## CHCCH(CH)O_ads on rhodium (100)
rev-vdW-DF2 results
nearest-neighbour C_ads–Rh_surf distance: 2.01 Å
nearest-neighbour O_ads–Rh_surf distance: 2.09 Å
maximum C-H bond length within the adsorbate: 1.11 Å
longest C-C bond length in the adsorbate: 1.53 Å
internal C-O bond length of the adsorbate: 1.45 Å